Calculated properties

## At2Pb, 2D form, bilayer, parallel stacking, At above subsurface At
HSE06 results
E_vac − E_CBM: 3.77 eV